First-principles data

Crystal  Case  Functional  Remark  Result
clean (2 × 1) Si(001) surface  band of the Si-H stretch of SiH bonded to C and two Si (one mode per cell) at the reacting site after the step Si2H6(g) → Si2H5* + H* (at the two atoms of one dimer (bare Si and bare C)), slab model with a cell area of 2.4 nm²  rev-vdW-DF2  the product may have lower forms  harmonic normal-mode frequency 2077 cm-1
hydroxylated monoclinic HfO2(001) (bridging OH density 7.6 nm⁻²)  band of the antisymmetric Si-C stretch of CH3 bonded to Si (mixed with the rock of CH3 bonded to Si; one mode per cell) at the reacting site after the step O-H* + SiMe3(NMe2) → O-SiMe3* + HNMe2, slab model with a cell area of 1.1 nm²  rev-vdW-DF2  such values missed their lab check in r2SCAN+rVV10; the product may have lower forms  harmonic normal-mode frequency 668 cm-1
SiO2(101) (α-cristobalite, 4.9 OCH3/nm²)  band of the antisymmetric C-H stretch of CH3 bonded to O (16 modes per cell), slab model with a cell area of 1.6 nm²  r2SCAN+rVV10  such values missed their lab check in r2SCAN+rVV10  mean harmonic wavenumber weighted by IR intensity 3086 cm-1; anharmonic wavenumber estimated from a Morse potential 2957 cm-1; harmonic wavenumber with deuterium substituted for hydrogen 2290 cm-1
β-Si3N4(0001) with NH2 and NH coverages of 6.0 and 6.0 nm⁻²  band of the symmetric N-H stretch of hydrogen-bonded NH2 bonded to Hf and Si (one mode per cell) at the reacting site after the step N-H* + Hf(OMe)4 → N-Hf(OMe)3* + MeOH, slab model with a cell area of 1.5 nm²  rev-vdW-DF2  such values missed their lab check in r2SCAN+rVV10; the product may have lower forms  harmonic normal-mode frequency 3291 cm-1
tetragonal GeO2  Ga–H defect pair (Ga_Ge–H_i), charge 0, C1 symmetry, local vibrational mode: the highest of 3, mainly a stretch of O-H  HSE06 at r2SCAN's lattice  -  mode frequency (harmonic) 3470 cm-1